Calculated properties

PdCu6Ge [P-6m2, no. 187] by HSE06 (remark: doubtful: it includes the strain energy of another functional's geometry) -> formation energy from the elements -0.09 eV atom⁻¹